Computed values

When monoclinic GaAlS2Se (Cm, #8) is calculated with SG4, the lowest optical phonon at the zone centre (negative if imaginary) is 80.90 cm⁻¹, the mean electronic relative permittivity is 6.125 and the long-wavelength refractive index (mean over directions) is 2.475.